Computed values

transition-state theory on optB88-vdW//r2SCAN+rVV10 predicts that the reaction RuO4 → RuO3* + O* at a full inhibitor layer of HCOOH (bound by HCOOH → CHO2* + ½ H2; 6.7 per nm²) on Cu(111) (clean surface) (1.48 nm² slab cell, gas phase at 10 Pa) (remark: not checked against measurements; a surface atom is drawn up, over an unknown barrier; an unconfirmed saddle; the inhibitors move aside, over an unknown barrier; with estimated vibrations) has a log10 of the rate constant of the reaction from the adsorbed state in s⁻¹ (250 °C) of 2.9. transition-state theory on ωB97M-V//r2SCAN+rVV10 gives the reaction N-H* + HfCp(NMe2)3 → N-Hf(C5H5)(NMe2)2* + HNMe2 (HfCp(NMe2)3 = (cyclopentadienyl)tris(dimethylamido)hafnium) at a full inhibitor layer of benzenethiol (bound by PhSH + NH2* → C6H5S* + NH3; 3.4 per nm²) on amorphous Si3N4 with 4.3 NH2 and 4.3 NH per nm² (1.16 nm² cell, gas at 10 Pa) (remark: not checked against measurements; from a constrained structure, not a true saddle; its edge-sharing tetrahedra may be unusually reactive; one patch of a glass that a learned potential made; the slab has a lower form; with estimated vibrations) a log10 of the rate constant of the reaction from the adsorbed state in s⁻¹ (250 °C) of -55.6.